Computed values

atomic N adsorbed on fluorinated α-Al2O3(0001), with 15.3 bridging F per nm², coverage of 0.73 nm⁻² by ωB97M-V//r²SCAN+rVV10 (remark: not checked against measurements) => adsorbate binding energy Eb (more negative = stronger binding) -0.06 eV, adsorption energy relative to ½ N2 4.95 eV
Ru(chd)(CO)3 adsorbed on Ru(0001) precovered with 10.1 O per nm², 1.59 nm² cell, chd: 1,3-cyclohexadiene by rev-vdW-DF2 (remark: this method missed its lab check on clean surfaces) => adsorption energy ΔE_ads (exothermic negative) -1.50 eV, change in adsorption energy relative to the clean surface (positive = weaker binding) 2.23 eV
AlH(CH3)2 adsorbate on γ-phase TiAl(110) with Al termination by optB88-vdW//rev-vdW-DF2 (remark: the same calculation in rev-vdW-DF2 missed its lab check) => adsorption energy ΔE_ads (exothermic negative) -1.50 eV, formation energy (reference species: Al(s), CH4(g), H2(g)) 0.11 eV
H2O on O-precovered Ir(111) (5.8 O/nm²), surface cell area 1.03 nm² by RPBE//rev-vdW-DF2 (remark: the same calculation in rev-vdW-DF2 missed its lab check on clean surfaces) => adsorption energy ΔE_ads (exothermic negative) -0.27 eV, change in adsorption energy relative to the clean surface (positive = weaker binding) -0.19 eV
SiH3(NiPr2) adsorbed on amorphous SiO2 with 4.1 Si-CH3 per nm², coverage 0.69 per nm², intact by r²SCAN+rVV10 (remark: not checked against measurements; one small patch, and a learned potential made the glass) => adsorbate binding energy Eb (more negative = stronger binding) -0.56 eV
CO on the Si-precovered (15.7 atoms nm⁻²), Si-terminated tetragonal MoSi2(112) surface, surface cell area 1.65 nm² by RPBE//rev-vdW-DF2 (remark: the same calculation in rev-vdW-DF2 missed its lab check on clean surfaces; the surface itself rearranges; the layer rearranges into a lower form than its reference; the search may have missed a lower arrangement of the layer; the layer is metastable) => adsorption energy ΔE_ads (exothermic negative) -0.64 eV
GaMe3 adsorbed on bare rutile SnO2(110), associative (non-dissociative) adsorption at 0.78 nm⁻² by RPBE-D3//r²SCAN+rVV10 (remark: not checked against measurements; depends on the slab's thickness; at best metastable, as a reacted form is lower in r2SCAN+rVV10) => adsorbate binding energy Eb (more negative = stronger binding) -0.86 eV
adsorbed GeH4 on a fluorinated monoclinic HfO2 (-111) surface carrying 18.3 F atoms per nm², associative (non-dissociative) adsorption at 0.76 nm⁻² by r²SCAN+rVV10 (remark: not checked against measurements; the surface is metastable, as it has a lower form) => adsorbate binding energy Eb (more negative = stronger binding) -0.32 eV
AsH3 adsorbed on θ-TaN(0001), with a full layer of NH in the places of the next N, coverage 1.12 per nm², intact by rev-vdW-DF2 (remark: not checked against measurements; an idealized termination) => adsorbate binding energy Eb (more negative = stronger binding) -0.21 eV
tBuNH2 adsorbed on bare Si(100), with buckled dimers (p(2×2)), associative (non-dissociative) adsorption at 0.85 nm⁻² by rev-vdW-DF2//r²SCAN+rVV10 (remark: the same calculation in r2SCAN+rVV10 missed its lab check) => adsorbate binding energy Eb (more negative = stronger binding) -1.74 eV
H2S adsorbed on a free monolayer of MoS2, with one top S in 16 missing, coverage 0.72 per nm², intact by HSE06-D3//r²SCAN+rVV10 (remark: not checked against measurements) => adsorbate binding energy Eb (more negative = stronger binding) -0.69 eV
MoO2Cl2 adsorbed on Mo(111) by RPBE//rev-vdW-DF2 (remark: the same calculation in rev-vdW-DF2 missed its lab check; some starts fell apart, so it may be short-lived) => adsorption energy ΔE_ads (exothermic negative) -4.25 eV, formation energy relative to Mo(s), HCl(g), H2O(g) and H2(g) -5.00 eV
TiF3 adsorbed on Si-terminated C54-TiSi2(111) by optB88-vdW//rev-vdW-DF2 (remark: the same calculation in rev-vdW-DF2 missed its lab check) => adsorption energy ΔE_ads (exothermic negative) -1.79 eV, formation energy (reference species: Ti(s), HF(g), H2(g)) -5.25 eV
BH2Cl on Cu(111) by rev-vdW-DF2 (remark: this method missed its lab check) => adsorption energy ΔE_ads (exothermic negative) -1.01 eV, formation energy taking BH3(g), HCl(g) and H2(g) as reference states -1.96 eV
SiH(NMe2)3 adsorbed on hydroxylated anatase TiO2(001), with 4.7 terminal OH per nm², associative (non-dissociative) adsorption at 0.78 nm⁻² by r²SCAN+rVV10 (remark: not checked against measurements; the real surface's reconstruction is left out; at best metastable, as a reacted form is lower in r2SCAN+rVV10) => adsorbate binding energy Eb (more negative = stronger binding) -1.03 eV
HfCl4 on the (0001) face of β-Si3N4 carrying 6.0 Si–H and 6.0 NH per square nanometre, associative (non-dissociative) adsorption at 0.67 nm⁻² by ωB97M-V//r²SCAN+rVV10 (remark: not checked against measurements) => adsorbate binding energy Eb (more negative = stronger binding) -0.74 eV
CH3CH2CH2N(CH3)CH3 on the Al-terminated (001) surface of θ-phase CuAl2 by RPBE//rev-vdW-DF2 (remark: the same calculation in rev-vdW-DF2 missed its lab check) => adsorption energy ΔE_ads (exothermic negative) -0.07 eV, formation energy taking CH4(g), NH3(g) and H2(g) as reference states 4.69 eV